Simulation summary

DFT-HSE06 predicts that rhombohedral AuGeAs in No. 160 has a theoretical smallest direct gap of 1.94 eV.
r²SCAN+rVV10 predicts that rhombohedral Cd2P2Se6 in No. 148 has an energy separation between the highest and second-highest valence bands at the VBM k-point of 0.61 eV, a closest approach in energy of the next band to the lowest conduction band in the vicinity of the CBM of 0.80 eV, a minimum splitting between the top two valence bands near the VBM of 0.25 eV and an average in-plane hole effective mass of 0.62 m₀.